At the PET-OMat-S (machine-learned potential) level, CCd$_2$Sc$_2$ (R-3m, no. 166) (remark: without LO-TO splitting) shows a top zone-centre optical mode of 479 cm⁻¹.
At the MACE-MPA-0 (machine-learned potential) level, AgHf$_2$Pd (Fm-3m, no. 225) (remark: without LO-TO splitting) shows a top zone-centre optical mode of 113 cm⁻¹.
According to GGA-PBEsol, O$_5$Y$_2$Zr (Cmcm, no. 63) (remark: without LO-TO splitting) has a top zone-centre optical mode of 687 cm⁻¹.
According to r²SCAN, Cr$_2$NTa (Cmmm, no. 65) (remark: without LO-TO splitting) has a top zone-centre optical mode of 637 cm⁻¹.
At the GGA-PBEsol level, NaBaLaWO6 (F-43m) (remark: without LO-TO splitting) shows a top zone-centre optical mode of 865 cm⁻¹.
At the r²SCAN level, Cd$_2$Mg$_2$S$_3$Se (Pmm2, no. 25) (remark: without LO-TO splitting) shows a top zone-centre optical mode of 372 cm⁻¹.
At the HSE level, Cu$_2$RuTi (F-43m, no. 216) (remark: without LO-TO splitting) shows a top zone-centre optical mode of 233 cm⁻¹.
According to r²SCAN, Br$_2$IIn (P6$_3$/mmc, no. 194) (remark: without LO-TO splitting) has a top zone-centre optical mode of 198 cm⁻¹.
At the GGA-PBEsol level, AlAsInP (P3m1, no. 156) (at 3 GPa) (remark: without LO-TO splitting) shows a top zone-centre optical mode of 428 cm⁻¹.
At the GGA-PBEsol level, CdMgS$_5$Zn$_3$ (R3m, no. 160) (+1% uniaxial strain parallel to [1-100]) (remark: without LO-TO splitting) shows a top zone-centre optical mode of 387 cm⁻¹.
According to r²SCAN, Au$_3$Cu$_3$Hf$_3$Ti$_2$Zr (Cmm2, no. 35) (-1.2% uniaxial strain parallel to [001]) (remark: without LO-TO splitting) has a top zone-centre optical mode of 253 cm⁻¹.
According to GGA-PBEsol, Al$_4$CuTa (P4/mmm, no. 123) (remark: without LO-TO splitting) has a top zone-centre optical mode of 324 cm⁻¹.